With DFT (PBEsol), we obtain for F diffusion along the coincidence interface of Cu(111) with Si-terminated 3C-SiC(111) (matched at 13:9 surface cells, rotated by 13.9°, SiC strained by -1.4% and -1.4%) (remark: the same calculation in r2SCAN missed its lab check; an idealized interface) an energy of the substitutional F above the most stable state of F there of 0.00 eV, an energy of the pair of substitutional F and a vacancy on Cu sites above the most stable state of F there of 0.53 eV and an energy of the interstitial F above the most stable state of F there of 1.06 eV.